amorphous In-Zn oxide (In:Zn = 1:2), O atom (neighbours Zn at 1.97 Å (which has 4 O), Zn at 2.01 Å (4 O), In at 2.15 Å (6 O), Zn at 2.20 Å (4 O); 3.18 Å from the defect) at an O vacancy (charge 0; the missing O was bonded to 2 In and 2 Zn; nearest metals In at 1.7 Å, Zn at 2.1 Å, Zn at 2.4 Å, In at 2.6 Å and Zn at 3.2 Å), 1 eV broadening, energy scale calibrated to ZnO's measured peak by r2SCAN with half a core hole (remark: not checked against measurements; a learned potential made the glass; it may ionize in a larger cell) -> peak cross-section of the O K-edge absorption (1st of 5 peaks) 0.97 Mb, peak cross-section of the O K-edge absorption (2nd of 5 peaks) 0.89 Mb, peak cross-section of the O K-edge absorption (3rd of 5 peaks) 0.76 Mb, peak cross-section of the O K-edge absorption (4th of 5 peaks) 1.01 Mb, peak cross-section of the O K-edge absorption (5th of 5 peaks) 0.53 Mb
SiO₂/4H-SiC (polar faces), Si atom (bonded to 3 O at 1.64 Å and 1 Si at 2.41 Å; 1.4 Å from the defect's centre; 2.6 Å into the amorphous SiO2 from the interface at the Si face (0001) of 4H-SiC) at an O vacancy (charge +2; 2.7 Å into the amorphous SiO2 from the interface at the Si face (0001) of 4H-SiC) in a stack by PBEsol ΔSCF on HSE06 geometries (remark: atoms' shifts narrowly missed their lab check; one small model of the interface; the frozen core made Si's shifts 12% too large in test molecules) -> final-state (screening) part of the Si 2p shift (relative to the same atom without the defect) -0.43 eV
transfer of one hydrogen atom from Ni(CH₂CHCH₂)₂* to the surface, leaving Ni(CH₂CHCH₂)(CH₂CHCH)*, on NiAl(110) (Al/Ni-terminated, 5.3 preadsorbed C₂H₅/nm²), cell cross-section 0.94 nm^2 by optB88-vdW//rev-vdW-DF2 (remark: the same calculation in rev-vdW-DF2 missed its lab check on clean surfaces' barriers; the layer has a lower arrangement that the search missed; the layer rearranges into a higher form than its reference, and a lower one may exist; it binds differently on the clean surface) -> energy of the transition state less that on the clean surface, both relative to the gas 1.46 eV
uncoated wurtzite-phase ZnO (101̄0), ordered monolayer of the amine C10H6F17N (R-NH2 → RNH2*, R = 1H,1H,2H,2H-perfluorodecyl), molecular coverage 2.39 nm⁻², 2 per periodic cell by rev-vdW-DF2 (remark: not checked against measurements) -> reaction energy per molecule (from the uncoated surface and the gas, negative if favourable) -2.19 eV, reaction energy per area (from the uncoated surface and the gas, negative if favourable) -5.2 eV/nm²
In_2 cluster on a 1T-HfS₂ monolayer, lowest-lying isomer found, unreacted with the support by r2SCAN+rVV10 (remark: this method missed its lab check) -> binding energy per atom against isolated adatoms (positive if bound) -0.09 eV, energy to detach one atom as an isolated adatom -0.18 eV, binding energy per atom against free atoms (positive if bound) 2.17 eV
amorphous In-Ga-Zn-O (In:Ga:Zn = 2:3:1), Ga atom (bonded to 5 O; 2.64 Å from the defect) at interstitial H (charge -1; as a hydroxyl; nearest metals Zn at 2.4 Å, Ga at 2.6 Å, In at 2.7 Å, In at 2.8 Å and Ga at 3.0 Å) by DFT (r2SCAN) (remark: not checked against measurements; a learned potential made the glass; it may ionize in a larger cell; metals trap two of the electrons, and in HSE06 such forms are almost never as stable as charge +1; without the cell's charged background, about 0.2 eV higher per unit of positive charge; with the core hole its sign may differ) -> initial-state Ga 1s binding-energy shift (relative to its element's mean in the defect-free film) -0.03 eV, initial-state Ga 1s binding-energy shift (relative to the same atom without the defect) -0.15 eV
V_O near the interface of m-HfO₂ (001) over amorphous SiO₂, 0.8 Å from interface 2, on the monoclinic HfO₂ side by HISS (remark: one site in one model; the same calculation in HSE06 missed its lab check) -> transition level above valence band of monoclinic HfO2 (0/-1) 6.12 eV
a-In-Ga-O (cation ratio In:Ga = 1:2), O atom (neighbours Ga at 1.90 Å (which has 4 O), Ga at 1.97 Å (5 O), In at 2.20 Å (5 O), In at 2.24 Å (6 O); 2.45 Å from the defect) at an O vacancy holding one H (charge +1; as H on metal; the missing O was bonded to 1 In and 2 Ga; nearest metals Ga at 1.7 Å, In at 2.0 Å, Ga at 2.6 Å, Ga at 3.3 Å and In at 3.4 Å) by DFT (r2SCAN) (remark: such values missed their lab check; a learned potential made the glass) -> quadrupole coupling C_Q of ¹⁷O 2.65 MHz, field-gradient asymmetry η 0.79